Formula, Symmetry, Method, Result
Co4RhTa, F-43m, DFT (r2SCAN), minimum Co–Co interatomic distance 2.35 Å; minimum cobalt–rhodium bond distance d_min 2.76 Å; minimum tantalum–cobalt bond distance d_min 2.76 Å
CdO8P2Th, P-1, DFT (r2SCAN), minimum phosphorus–oxygen bond distance d_min 1.53 Å; minimum cadmium–oxygen bond distance d_min 2.32 Å; minimum thorium–oxygen bond distance d_min 2.44 Å
HO8V3, P21/m, r2SCAN+rVV10, minimum oxygen–hydrogen bond distance d_min 0.97 Å; minimum vanadium–oxygen bond distance d_min 1.57 Å
AgSeTl, P-6m2, r2SCAN+rVV10, minimum silver–selenium bond distance d_min 2.60 Å; minimum thallium–selenium bond distance d_min 3.41 Å
AlIr2Ti, I4/mmm, DFT (r2SCAN), minimum iridium–aluminum bond distance d_min 2.66 Å; minimum iridium–titanium bond distance d_min 2.66 Å
C10H7FN2O2, P21, r2SCAN+rVV10, minimum hydrogen–nitrogen bond distance d_min 1.02 Å; minimum carbon–hydrogen bond distance d_min 1.08 Å; minimum carbon–oxygen bond distance d_min 1.22 Å; minimum C–C interatomic distance 1.35 Å; minimum carbon–fluorine bond distance d_min 1.35 Å
AgCuSe3Ti, P21/m, DFT (r2SCAN), minimum copper–selenium bond distance d_min 2.34 Å; minimum titanium–selenium bond distance d_min 2.51 Å; minimum silver–selenium bond distance d_min 2.76 Å
Ga5SnZn, P4/mmm, DFT (r2SCAN), minimum Ga–Ga interatomic distance 2.84 Å; minimum zinc–gallium bond distance d_min 2.84 Å; minimum gallium–tin bond distance d_min 2.95 Å
B2Ir5MoSc2, P4/mbm, DFT (r2SCAN), minimum iridium–boron bond distance d_min 2.20 Å; minimum scandium–boron bond distance d_min 2.69 Å; minimum molybdenum–iridium bond distance d_min 2.70 Å
C20H5F5, P-1, r2SCAN+rVV10, minimum carbon–hydrogen bond distance d_min 1.08 Å; minimum C–C interatomic distance 1.22 Å; minimum carbon–fluorine bond distance d_min 1.32 Å
Co9NdSi2, I41/amd, DFT (r2SCAN), minimum Co–Co interatomic distance 2.35 Å; minimum cobalt–silicon bond distance d_min 2.36 Å; minimum neodymium–cobalt bond distance d_min 3.06 Å
Mn5Pt6Cu, Immm, DFT (r2SCAN), minimum manganese–platinum bond distance d_min 2.69 Å; minimum platinum–copper bond distance d_min 2.70 Å
BaIr2Sr, Amm2, DFT (r2SCAN), minimum Ir–Ir interatomic distance 2.41 Å; minimum strontium–iridium bond distance d_min 3.07 Å; minimum barium–iridium bond distance d_min 3.16 Å
CaHf2Ni9, R-3m, DFT (r2SCAN), minimum Ni–Ni interatomic distance 2.37 Å; minimum hafnium–nickel bond distance d_min 2.74 Å; minimum calcium–nickel bond distance d_min 2.80 Å
La4Zr3O12, P-1, DFT (r2SCAN), minimum zirconium–oxygen bond distance d_min 2.08 Å; minimum lanthanum–oxygen bond distance d_min 2.31 Å
Y2Se, Cmcm, r2SCAN+rVV10, minimum yttrium–selenium bond distance d_min 2.85 Å
Al3PdY, P21/m, DFT (r2SCAN), minimum palladium–aluminum bond distance d_min 2.46 Å; minimum yttrium–aluminum bond distance d_min 3.08 Å
GeNdRh, Pnma, DFT (r2SCAN), minimum rhodium–germanium bond distance d_min 2.52 Å; minimum neodymium–rhodium bond distance d_min 3.02 Å
MgCu4Sn-type LaMgNi4, -, DFT (r2SCAN), minimum Ni–Ni interatomic distance 2.46 Å; minimum magnesium–nickel bond distance d_min 2.93 Å; minimum lanthanum–nickel bond distance d_min 2.94 Å
LaPtBi (lanthanum platinum bismuthide), P63mc, r2SCAN+rVV10, minimum platinum–bismuth bond distance d_min 2.78 Å; minimum lanthanum–platinum bond distance d_min 3.14 Å
Au4Ba3Mg7, C2/m, DFT (r2SCAN), minimum magnesium–gold bond distance d_min 2.79 Å; minimum barium–gold bond distance d_min 3.36 Å
Yb3GaC, Pm-3m, DFT (r2SCAN), minimum ytterbium–carbon bond distance d_min 2.41 Å; minimum ytterbium–gallium bond distance d_min 3.40 Å
Br5GaTl4, I4/mmm, r2SCAN+rVV10, minimum gallium–bromine bond distance d_min 3.06 Å; minimum thallium–bromine bond distance d_min 3.23 Å
nitrate of potash phase IV, Pnma, DFT (r2SCAN), minimum nitrogen–oxygen bond distance d_min 1.25 Å; minimum potassium–oxygen bond distance d_min 2.76 Å
Hf2FeGe2, C2/m, DFT (r2SCAN), minimum iron–germanium bond distance d_min 2.32 Å; minimum hafnium–germanium bond distance d_min 2.72 Å
IrPtRhTa, Pmmm, DFT (r2SCAN), minimum rhodium–platinum bond distance d_min 2.75 Å; minimum tantalum–iridium bond distance d_min 2.75 Å
Ba3Sb4, Fdd2, r2SCAN+rVV10, minimum Sb–Sb interatomic distance 2.84 Å; minimum barium–antimony bond distance d_min 3.53 Å
Ag2F4K, C2/c, DFT (r2SCAN), minimum silver–fluorine bond distance d_min 2.08 Å; minimum potassium–fluorine bond distance d_min 2.73 Å
AsS2Te3Y6, C2/m, r2SCAN+rVV10, minimum yttrium–sulfur bond distance d_min 2.76 Å; minimum yttrium–arsenic bond distance d_min 2.80 Å; minimum yttrium–tellurium bond distance d_min 3.10 Å
C13H14BrCuN3O6, P-1, r2SCAN+rVV10, minimum hydrogen–oxygen bond distance d_min 0.98 Å; minimum hydrogen–carbon bond distance d_min 1.08 Å; minimum nitrogen–oxygen bond distance d_min 1.25 Å; minimum nitrogen–carbon bond distance d_min 1.29 Å; minimum carbon–oxygen bond distance d_min 1.30 Å; minimum C–C interatomic distance 1.37 Å
Ca5Mg, P4/mmm, DFT (r2SCAN), minimum calcium–magnesium bond distance d_min 3.44 Å; minimum Ca–Ca interatomic distance 3.87 Å
(CH3NH3)2NaRuCl6, C2/m, r2SCAN+rVV10, minimum nitrogen–hydrogen bond distance d_min 1.02 Å; minimum carbon–hydrogen bond distance d_min 1.08 Å; minimum hydrogen–chlorine bond distance d_min 2.30 Å; minimum ruthenium–chlorine bond distance d_min 2.37 Å; minimum sodium–chlorine bond distance d_min 2.75 Å